First-principles data

* vacuum-separated Hf0.5Zr0.5O2 (100) slab containing 6 cation planes and constructed from the non-centrosymmetric orthorhombic structure (space group Pca2_1), polar axis c, Hf and Zr in alternate planes, 1×2 cell, bare, doped with 1 Y for Hf and 1 interstitial H per 51 Å² cell, dopants in the second cation layer at the face with the lower vacuum level before doping: PBEsol on r2SCAN+rVV10 geometries (remark: the same calculation in r2SCAN+rVV10 missed its lab check; includes a move of the H to the surface; the doped film is only metastable with the dopants in the middle) segregation energy from the film's middle (negative if favorable) -1.045 eV per Y